1. Nb2N (#162), substitutional silver on the nitrogen site, most stable of the symmetry-inequivalent sites: PBEsol on r2SCAN geometries (remark: not checked against measurements) solution energy (against bulk Ag and N2) 9.12 eV